Task: estimate the ωB97M-V/SMD//B3LYP-D4 with no outer waters result for [Fe(C₂H₅O₇P₂)(OH)(H₂O)₃]⁻(aq) (octahedral, sextet, ligand bound by 2 phosphoryl O, protonated at alcohol O and phosphoryl O; ligand, in any protonation state: 1-hydroxyethane-1,1-diphosphonate).
Answer: lowest Wiberg bond order from Fe to the ligand's phosphoryl O 0.34, highest Wiberg bond order from Fe to the ligand's phosphoryl O 0.38, Wiberg bond order from Fe to hydroxide 0.56 and Wiberg bond order from Fe to water 0.16